{"formula": "Y2CdF8", "sg": "P21/c", "xc": "r2SCAN", "electronic contribution to the dielectric constant from r2SCAN": 2.47}
{"formula": "Sr3Al(BO3)3", "sg": "R-3", "xc": "r2SCAN", "electronic contribution to the dielectric constant from r2SCAN": 3.02}
{"formula": "SnGa2ZnN4", "sg": "Pmn21", "xc": "r2SCAN", "electronic contribution to the dielectric constant from r2SCAN": 6.16}
{"formula": "OsTeS", "sg": "P213", "xc": "r2SCAN", "electronic contribution to the dielectric constant from r2SCAN": 15.25}
{"formula": "scheelite-type barium tungsten oxide", "sg": "I41/a", "xc": "r2SCAN", "electronic contribution to the dielectric constant from r2SCAN": 3.27}
{"formula": "BaSrCaMgSi2O8", "sg": "P3m1", "xc": "r2SCAN", "electronic contribution to the dielectric constant from r2SCAN": 3.16}
{"formula": "CaY2ZrS6", "sg": "C2/m", "xc": "r2SCAN", "electronic contribution to the dielectric constant from r2SCAN": 5.51}
{"formula": "BeZnO2", "sg": "Pna21", "xc": "r2SCAN", "electronic contribution to the dielectric constant from r2SCAN": 3.53}